Crystal; System; Functional; Remark; Nuclear quadrupole coupling constant C_Q of ⁷¹Ga [MHz]; EFG asymmetry parameter η
amorphous phase of InGaZnO4 (3 K/ps quench); Ga atom (bonded to 4 O at 1.85 to 1.87 Å), undefected host, quenched structure no. 8; r²SCAN; "such values missed their lab check; a learned potential made the glass"; 9.7; 0.66